bare monoclinic ZrO2(-111), reaction Zr(OCH3)3* + CH3OH(g) → Zr(OCH3)4* + H* (on O) at a top Zr atom (originally bonded to 6 O), 1.33 nm² cell
functional: RPBE//r²SCAN+rVV10
remark: not checked against measurements; a state may be metastable
energy of reaction for ligand uptake: 0.12 eV

α-AlF3(01-12) at its sixfold-coordinated site, reaction Al* + N2H4(g) → Al(N2H4)* at a top Al atom (originally bonded to 6 F), 1.92 nm^2 surface supercell
functional: ωB97M-V//r²SCAN+rVV10
remark: not checked against measurements; a state may be metastable
energy of reaction for ligand uptake: -2.60 eV